{"formula": "SiO₂/GaN(11̄00) interface", "case": "N atom (bonded to 3 Ga at 1.85 Å; 0.0 Å from the defect's centre; 0.8 Å into the GaN from the interface) at an N dangling bond (backed by three Ga) (charge -1; 0.8 Å into the GaN from the interface) in a stack", "xc": "HSE06 hybrid DFT", "remark": "one small model of the interface", "ground-state IAO charge of N [e]": -0.92}